{"compound": "4H-silicon carbide", "space_group": "P6₃mc, #186", "system": "B_C-V_Si, hexagonal C site plus cubic (k) Si site, M(q = -2) = 1 μ_B, M(q = -3) = 0 μ_B", "method": "r2SCAN meta-GGA", "remark": "the same atoms are lower as another defect; such values missed their lab check", "relaxation energy in charge state -2, from the equilibrium geometry of charge state -3 [eV]": 0.27, "Huang–Rhys factor in charge state -2, starting from the geometry of charge state -3": 3.6, "effective phonon energy at charge -2, -2/-3 configuration coordinate [meV]": 63, "relaxation energy in charge state -3, from the equilibrium geometry of charge state -2 [eV]": 0.30, "Huang–Rhys factor in charge state -3, starting from the geometry of charge state -2": 3.8, "effective phonon energy at charge -3, -2/-3 configuration coordinate [meV]": 67}